Formula  Space group  Theory  Result
Pt2CoTi3GeSi2  Amm2  PET-OMat-S (machine-learned potential)  Hill shear modulus 78.45 GPa; isotropic Young's modulus in the Voigt–Reuss–Hill (VRH) scheme 204.6 GPa; highest Gamma-point phonon wavenumber of the calculated cell 411.1 1/cm; excess enthalpy over a mechanical mixture of P31m Ti3Co3GeSi2 and P31m Ti3Pt3GeSi2 -11.58 meV atom⁻¹; Poisson's ratio from the Hill-averaged bulk and shear moduli 0.304; longitudinal acoustic velocity (polycrystalline average) 5.544 km s⁻¹
K2AgInCl6  Fm-3m  DFT-LDA  Hill shear modulus 7.89 GPa; isotropic Young's modulus in the Voigt–Reuss–Hill (VRH) scheme 22.18 GPa; elastic stiffness c11 71.56 GPa; elastic stiffness c12 23.05 GPa; elastic stiffness c44 2.83 GPa; Poisson's ratio from the Hill-averaged bulk and shear moduli 0.406
TaVC  P3m1  MACE-MPA-0 (machine-learned potential)  Hill shear modulus 103.0 GPa; isotropic Young's modulus in the Voigt–Reuss–Hill (VRH) scheme 271.4 GPa; elastic stiffness c11 412.3 GPa; elastic stiffness c12 141.1 GPa; elastic stiffness c13 168.6 GPa; elastic stiffness c33 454.5 GPa
Sn4GeSi3  Pmm2  DFT (PBE)  Hill shear modulus 30.76 GPa; isotropic Young's modulus in the Voigt–Reuss–Hill (VRH) scheme 76.94 GPa; Poisson's ratio from the Hill-averaged bulk and shear moduli 0.251; empirical-model Hv 4.645 GPa
Cr2WSi6  C222  DFT (PBEsol)  Hill shear modulus 159.5 GPa; isotropic Young's modulus in the Voigt–Reuss–Hill (VRH) scheme 384.2 GPa; Poisson's ratio from the Hill-averaged bulk and shear moduli 0.204; longitudinal acoustic velocity (polycrystalline average) 7.923 km s⁻¹; aggregate shear-wave velocity V_S 4.829 km s⁻¹
Al2Ru4NbTi  R-3m  PET-OMat-S (machine-learned potential)  Hill shear modulus 96.78 GPa; isotropic Young's modulus in the Voigt–Reuss–Hill (VRH) scheme 252.2 GPa; elastic stiffness c11 341.8 GPa; elastic stiffness c12 148.4 GPa; elastic stiffness c13 148.9 GPa; elastic stiffness c33 342.4 GPa
Ga3AlO6  R3  SevenNet-0 (machine-learned potential)  Hill shear modulus 85.36 GPa; isotropic Young's modulus in the Voigt–Reuss–Hill (VRH) scheme 225.0 GPa; elastic stiffness c11 355.2 GPa; elastic stiffness c12 167.2 GPa; elastic stiffness c13 120.8 GPa; elastic stiffness c33 333.1 GPa
CoFeCeP2  I-4m2  PET-OMat-S (machine-learned potential)  Hill shear modulus 55.57 GPa; isotropic Young's modulus in the Voigt–Reuss–Hill (VRH) scheme 142.9 GPa; elastic stiffness c11 260.5 GPa; elastic stiffness c12 80.20 GPa; elastic stiffness c13 92.70 GPa; elastic stiffness c33 95.45 GPa